Simulation summary

According to r²SCAN, SrPd2In3 (Cmcm) has a mean atoms-in-molecules (AIM) charge on Sr of 1.36 e, a mean atoms-in-molecules (AIM) charge on Pd of -0.80 e and a mean atoms-in-molecules (AIM) charge on In of 0.08 e.

At the r²SCAN level, orthorhombic Ca1 Ge1 N1 Ru2 (Cmcm) shows a mean atoms-in-molecules (AIM) charge on Ca of 1.44 e, a mean atoms-in-molecules (AIM) charge on Ru of -0.07 e, a mean atoms-in-molecules (AIM) charge on Ge of -0.09 e and a mean atoms-in-molecules (AIM) charge on N of -1.22 e.

At the r²SCAN level, Ba5(PO4)3F (P63/m) shows a mean atoms-in-molecules (AIM) charge on Ba of 1.67 e, a mean atoms-in-molecules (AIM) charge on P of 3.85 e, a mean atoms-in-molecules (AIM) charge on O of -1.59 e and a mean atoms-in-molecules (AIM) charge on F of -0.85 e.

According to r²SCAN, monoclinic Ca2 Ge2 Ir1 (C2/m) has a mean atoms-in-molecules (AIM) charge on Ca of 1.36 e, a mean atoms-in-molecules (AIM) charge on Ir of -1.31 e and a mean atoms-in-molecules (AIM) charge on Ge of -0.71 e.

At the r2SCAN+rVV10 level, rhombohedral Ge1 Sb2 Se4 (R3m) shows a mean atoms-in-molecules (AIM) charge on Ge of 0.67 e, a mean atoms-in-molecules (AIM) charge on Sb of 0.95 e and a mean atoms-in-molecules (AIM) charge on Se of -0.64 e.

At the r2SCAN+U+rVV10 level, Ca3MnI8 (R-3m) shows a mean atoms-in-molecules (AIM) charge on Ca of 1.51 e, a mean atoms-in-molecules (AIM) charge on Mn of 1.23 e and a mean atoms-in-molecules (AIM) charge on I of -0.72 e.

At the r²SCAN level, hexagonal Sc5 Zn3 Zr1 (P63/mcm) shows a mean atoms-in-molecules (AIM) charge on Sc of 1.26 e, a mean atoms-in-molecules (AIM) charge on Zr of 0.43 e and a mean atoms-in-molecules (AIM) charge on Zn of -2.24 e.

At the r²SCAN level, tetragonal Al1 Cr1 P1 (I4mm) shows a mean atoms-in-molecules (AIM) charge on Cr of -0.23 e, a mean atoms-in-molecules (AIM) charge on Al of 1.80 e and a mean atoms-in-molecules (AIM) charge on P of -1.57 e.

According to r2SCAN+rVV10, triclinic C10H20CuN2O4 (P1) has a mean atoms-in-molecules (AIM) charge on N of -1.13 e, a mean atoms-in-molecules (AIM) charge on H of 0.10 e, a mean atoms-in-molecules (AIM) charge on Cu of 1.15 e, a mean atoms-in-molecules (AIM) charge on C of 0.41 e and a mean atoms-in-molecules (AIM) charge on O of -1.25 e.

According to r2SCAN+rVV10, triclinic I8 Rb1 Tl2 Zr1 (P-1) has a mean atoms-in-molecules (AIM) charge on Rb of 0.87 e, a mean atoms-in-molecules (AIM) charge on Tl of 0.63 e, a mean atoms-in-molecules (AIM) charge on Zr of 2.03 e and a mean atoms-in-molecules (AIM) charge on I of -0.52 e.

According to r2SCAN+rVV10, trigonal Cs2 Lu1 S4 Sc1 (P-3m1) has a mean atoms-in-molecules (AIM) charge on Cs of 0.78 e, a mean atoms-in-molecules (AIM) charge on Lu of 1.99 e, a mean atoms-in-molecules (AIM) charge on Sc of 1.90 e and a mean atoms-in-molecules (AIM) charge on S of -1.36 e.

At the r²SCAN level, cubic Al1 Pd1 Sc1 Zn1 (F-43m) shows a mean atoms-in-molecules (AIM) charge on Sc of 1.52 e, a mean atoms-in-molecules (AIM) charge on Pd of -1.78 e, a mean atoms-in-molecules (AIM) charge on Zn of -0.68 e and a mean atoms-in-molecules (AIM) charge on Al of 0.93 e.

At the r²SCAN level, orthorhombic Mo6 Nb1 Ta2 W3 (Immm) shows a mean atoms-in-molecules (AIM) charge on Ta of 0.70 e, a mean atoms-in-molecules (AIM) charge on Nb of 0.74 e, a mean atoms-in-molecules (AIM) charge on W of -0.26 e and a mean atoms-in-molecules (AIM) charge on Mo of -0.23 e.

At the r²SCAN level, tetragonal Ag1 Ca4 (I-42d) shows a mean atoms-in-molecules (AIM) charge on Ca of 0.91 e and a mean atoms-in-molecules (AIM) charge on Ag of -2.89 e.

According to r²SCAN, monoclinic Co1 Cr1 (Cm) has a mean atoms-in-molecules (AIM) charge on Cr of 0.41 e and a mean atoms-in-molecules (AIM) charge on Co of -0.41 e.

At the r²SCAN level, tetragonal Co4 Ni4 Rh1 (I4/mmm) shows a mean atoms-in-molecules (AIM) charge on Co of 0.19 e, a mean atoms-in-molecules (AIM) charge on Ni of -0.08 e and a mean atoms-in-molecules (AIM) charge on Rh of -0.44 e.

At the r2SCAN+U level, monoclinic Ba1 O8 P2 Pu1 (C2/m) shows a mean atoms-in-molecules (AIM) charge on Ba of 1.72 e, a mean atoms-in-molecules (AIM) charge on Pu of 2.67 e, a mean atoms-in-molecules (AIM) charge on P of 3.87 e and a mean atoms-in-molecules (AIM) charge on O of -1.52 e.

At the r²SCAN level, hexagonal Lu1 N7 Ra1 Si4 (P63mc) shows a mean atoms-in-molecules (AIM) charge on Ra of 1.51 e, a mean atoms-in-molecules (AIM) charge on Lu of 2.14 e, a mean atoms-in-molecules (AIM) charge on Si of 3.13 e and a mean atoms-in-molecules (AIM) charge on N of -2.31 e.

According to r²SCAN, tetragonal Ag2 Ba2 Sr1 (P4/mbm) has a mean atoms-in-molecules (AIM) charge on Ba of 1.01 e, a mean atoms-in-molecules (AIM) charge on Sr of 0.64 e and a mean atoms-in-molecules (AIM) charge on Ag of -1.33 e.

At the r²SCAN level, rhombohedral Am1 O12 Y6 (R-3) shows a mean atoms-in-molecules (AIM) charge on Y of 2.24 e, a mean atoms-in-molecules (AIM) charge on Am of 2.52 e and a mean atoms-in-molecules (AIM) charge on O of -1.33 e.

According to r2SCAN+rVV10, orthorhombic Br1 I1 Zn1 (Ima2) has a mean atoms-in-molecules (AIM) charge on Zn of 0.92 e, a mean atoms-in-molecules (AIM) charge on I of -0.39 e and a mean atoms-in-molecules (AIM) charge on Br of -0.53 e.

According to r²SCAN, Ag8Au2Zn (C2/m) has a mean atoms-in-molecules (AIM) charge on Ag of 0.04 e, a mean atoms-in-molecules (AIM) charge on Au of -0.31 e and a mean atoms-in-molecules (AIM) charge on Zn of 0.34 e.

At the r²SCAN level, tetragonal Ag1 As4 La2 Pd3 (P-4m2) shows a mean atoms-in-molecules (AIM) charge on La of 1.66 e, a mean atoms-in-molecules (AIM) charge on Pd of -0.45 e, a mean atoms-in-molecules (AIM) charge on Ag of -0.06 e and a mean atoms-in-molecules (AIM) charge on As of -0.48 e.

According to r²SCAN, Y6ZnIn (I4/mmm) has a mean atoms-in-molecules (AIM) charge on Zn of -1.44 e and a mean atoms-in-molecules (AIM) charge on In of -1.98 e.